{"formula": "amorphous phase of InGaZnO₄ (270 K/ps quench)", "case": "O atom (bonded to 1 Ga and 3 Zn; to 1 Ga and 2 Zn without the defect; 2.84 Å from the defect) at interstitial H (charge -1; as a hydroxyl; nearest metals Ga at 2.6 Å, Zn at 2.6 Å, Ga at 2.7 Å, Zn at 2.7 Å and In at 3.0 Å)", "xc": "LAK on r²SCAN geometries", "remark": "such values missed their lab check; a learned potential made the glass; it may ionize in a larger cell; metals trap two of the electrons, and in HSE06 such forms are almost never as stable as charge +1; includes a lasting rearrangement of the glass", "¹⁷O quadrupolar coupling constant C_Q [MHz]": -1.81}